DFT results

## ZrCeBa2O6 in C2/m
DD-r²SCANH with spin-orbit coupling results
calculated bandgap: 4.75 eV

## NiSmNaO4 in I4mm
r²SCAN results
remark: 4f levels left out
calculated bandgap: 0.00 eV